Computed values

compound & system & theory & remark & core-level O 1s binding energy (from the vacuum level of the adsorbate-free surface, calibrated to one measured line) [eV] & core-level O 1s binding-energy shift (relative to the substrate's own line) [eV] & initial-state part of the O 1s shift (relative to the substrate's own line) [eV] & final-state (screening) part of the O 1s shift (relative to the substrate's own line) [eV] \\
\hline
dried a-SiO$_2$ with strained, exposed Si atoms and 1.4 free OH groups per nm² & surface O atom (bonded to Si, and to Al of the adsorbate; 0.9 Å below the adsorbate-free surface's top heavy atom) beside reacted AlEt3 (split into C4H10Al (on O) and C2H5 (on Si)), coverage 0.69 per nm² & r²SCAN ΔSCF on r²SCAN+rVV10 geometries & its lab check passed, but had no case like this; one small patch, and a learned potential made the glass; the surface is metastable, as it has a lower form; other products may be lower & 536.90 & -1.27 & -1.01 & -0.26 \\